Simulation summary

DFT (r2SCAN) predicts that BiO2F (P4/mmm) (remark: the magnetic order is undecided) has a largest site-resolved magnetic moment of 0.13 μB, a net magnetization of 0.04 T and an absolute DOS spin polarization at E_F of 65 %.
DFT (r2SCAN) gives hexagonal TiVB4 (P6/mmm, #191) a bulk modulus K of 277 GPa.
HSE06 with independent particles predicts that rhombohedral bismuth chromite (BiCrO3) (R3c, #161) (wavelength: 193) has an α at 193 nm based on the HSE06 electronic structure of 91.22 per μm, an ion-clamped IPA dielectric constant computed on HSE06 bands of 5.71 and a constringence from HSE06 hybrid-functional bands of 20.3.
DFT (r2SCAN) gives hexagonal SrIn2As2 (P6_3/mmc, #194) an E_form of -0.81 eV per atom.
hybrid DFT (HSE06) gives CsGaSb2 (Pna21) a theoretical direct band gap of 1.98 eV.
hybrid DFT (HSE06) gives tetragonal beryllium diphosphide (BeP2) (I-42d, #122) a mean atomic volume of 17.2 Å3/atom.
DFT (r2SCAN) gives brookite (titania) a theoretical density of 4.12 g/cm^3, a signed distance to the hull of all other phases (positive above) of -146 meV/atom and a cohesive energy of 6.78 eV per atom. In the lab, it shows a density of 4.12 g/cm³ (brookite, X-ray). In the lab, TiO2 (phase not stated) shows a cohesive energy of 6.45 eV per atom (heats of formation).
Boltzmann transport at a constant relaxation time (r2SCAN's bands fitted to HSE06's, with spin-orbit coupling) gives SrSnSb2 (I-42d) (temperature: 300, bands: hse06, doping: 20) a Seebeck coefficient at 300 K and a hole concentration of 10²⁰ cm⁻³ in the constant relaxation time approximation of 40 μV/K, a hole conductivity effective mass m*_c (p = 10²⁰ cm⁻³, T = 300 K) of 0.32 mₑ, a complexity factor (p-type, 10²⁰ carriers/cm³, 300 K) of 0.9, a power factor S²σ at optimal hole doping at 300 K for a relaxation time of 10 fs of 2.3 μW/(cm K²), a maximum p-type power factor along the best axis at 300 K (τ = 10 fs) of 4.6 μW/(cm K²) and a peak σS² along the most favourable axis relative to σS² along the least favourable axis at equal p-type doping (300 K) of 3.9.
DFT (r2SCAN) predicts that the (001) surface plane of tetragonal magnesium acetylide (MgC2) (P4_2/mnm, #136) has an IP of 6.38 eV.
r2SCAN+rVV10 gives the (0001) surface of WTeSe (R3m) a γ_surf of 0.21 J/m².
r2SCAN+U gives rhombohedral KCoO2 (R-3m, #166) a theoretical density of 4.90 g/cm^3 and a signed distance to the hull of all other phases (positive above) of 76 meV/atom. Experiment gives KCoO2 (tetragonal, P4/nmm) a density of 3.65 g/cm³ (powder, directly measured, not X-ray density).
r2SCAN+rVV10 predicts that monoclinic TiO(SeO3) (Pc, #7) has a mean atomic volume of 12.9 Å3/atom.
r2SCAN with the coupling to phonons predicts that hexagonal TmTa2B6 (P6/mmm, #191) has a r2SCAN Sommerfeld coefficient of 5.88 mJ/(mol K²).
r2SCAN+rVV10 gives the (0001) surface plane of rhombohedral Bi2SbTe4 (R-3m, #166) a γ_surf of 0.17 J/m².
Meep, on r2SCAN with the gap of HSE06 gives Ac2Ti2O7 (Imma) a WGP extinction ratio at 193 nm of 23.7 dB and an optical transmission through the wire-grid polarizer (WGP) at 193 nm of 34 %.
DFT-PBEsol predicts that the (100) surface of CuNi5S4 (C2) (no spin) has a workfunction of 4.72 eV.